With DFT-r2SCAN, we obtain for Ta₂SiP (P4mm) (with the lattice vectors of W₂SiP) a resistivity ρ at 300 K of 20 μΩ·cm.
With DFT-r2SCAN, we obtain for Zr2Ni2Si (Immm) a resistivity ρ at 300 K of 49 μΩ·cm.
With DFT-r2SCAN, we obtain for Ca₂LaSc (P4mm) (remark: doubtful) a resistivity ρ at 300 K of 87 μΩ·cm.
With DFT-PBEsol, we obtain for RhNiAl₂ (Cm) a resistivity ρ at 300 K of 13 μΩ·cm.